Formula; Symmetry; Theory; Result
Cr3C2; #62; r²SCAN; resistivity times mean free path along worst axis 100 ×10⁻¹⁶ Ω m²
Ta2MoS6; #12; r²SCAN+rVV10; resistivity times mean free path along worst axis 157 ×10⁻¹⁶ Ω m²
Sr4Sb2N; #139; r²SCAN+rVV10; "resistivity times mean free path along worst axis 73.7 ×10⁻¹⁶ Ω m²; spin polarisation of current -19 %"
Ag3IF3; #12; r²SCAN; resistivity times mean free path along worst axis 485 ×10⁻¹⁶ Ω m²
Sc6Pd5Zn; #65; r²SCAN; resistivity times mean free path along worst axis 11.3 ×10⁻¹⁶ Ω m²
Nb5Pd; #65; r²SCAN; resistivity times mean free path along worst axis 10.4 ×10⁻¹⁶ Ω m²
MgPt3; #139; r²SCAN; resistivity times mean free path along worst axis 28.9 ×10⁻¹⁶ Ω m²
Sc3MgGa; #63; r²SCAN; "resistivity times mean free path along worst axis 33.4 ×10⁻¹⁶ Ω m²; spin polarisation of current -10 %"